ωB97X-D3(BJ) run on intermediate in the gas-phase formation of ReClF5 and TiCl3F from ReF6 and TiCl4 via ligand exchange, doublet, with both the old and the new bonds finished: interatomic distance R(Re-F) for the bond cleaved during the reaction = 2.05 Å, Mayer bond order (MBO) of the Re–F bond cleaved during the reaction = 0.48, interatomic distance R(Ti-Cl) for the bond cleaved during the reaction = 2.38 Å, Mayer bond order (MBO) of the Ti–Cl bond cleaved during the reaction = 0.66, Re–Cl distance (bond formed in the reaction) = 2.50 Å, MBO(Re–Cl) for the bond formed during the reaction = 0.60